When Cd2SSe in R-3m is calculated with PET-OMat-S (machine-learned potential), the volume is 22 Å³ per atom.
When Pd2CuSn in P-6m2 (on the lattice of Au2CuSn) is calculated with PBEsol, the density of states within about 0.2 eV of the Fermi level is 0.564 states/eV per atom and the mean Fermi velocity is 5.311 10⁵ m/s.